[BEEF-vdW] Ni₂AuCd (P4/mmm), +0.5% uniaxial strain parallel to [100] (remark: without LO-TO splitting): top optical phonon = 206 cm-1
[HISS] Cd₂HgSeTeS (C2): computed band gap = 1.35 eV